Within PBEsol, the Y_Sc defect in LaScZn4 (F-43m, cubic) (sublattice concentration 1/4) is found to have a lattice constant a of 7.620 Å, a mean distance from the doped site to its 16 nearest neighbours of 3.213 Å and a change in volume per atom of 1.367 %.

The (110) face of ordered MoGe0.5Si1.5 (P4mm, tetragonal) (9.1 Å thick film) was studied in r²SCAN, where its work function equals 4.2 eV.